DFT results

- TiN(100) (bare) versus OH-terminated a-SiO₂ at 4.1 per nm², initial uptake of tricarbonyl(trimethylenemethane)ruthenium after the inhibitor methanethiol (100 Pa; a layer with a one-molecule gap in each cell wherever it stays), precursor pressure at the surface 10 Pa: transition-state theory on r2SCAN+rVV10 (no better than guessing on published processes) (remark: this method missed its lab check on sticking probabilities; first steps on ideal surfaces, not a film's selectivity; one patch of a glass that a learned potential made; the reference surface relaxed to a lower form; the slab has a lower form; this approach missed its lab check on selectivity; uptake on TiN(100) is rough) log10 of the uptake rate on TiN(100) over that on SiO2 (150 °C) -16.8